DFT-r2SCAN predicts that an O atom (bonded to 1 In and 2 Ga; 2.77 Å from the defect) at an O vacancy holding two H (charge +2; as one H on metal and a hydroxyl; the missing O was bonded to 1 In, 1 Ga and 2 Zn; nearest metals Ga at 1.9 Å, Zn at 2.1 Å, Zn at 2.5 Å, In at 2.6 Å and Ga at 3.5 Å) in a-InGaZnO4 cooled at a rate of 3 × 10¹² K/s (remark: such values missed their lab check; a learned potential made the glass; includes a lasting rearrangement of the glass) has a quadrupole coupling C_Q of ¹⁷O of 4.94 MHz and a field-gradient asymmetry η of 0.78.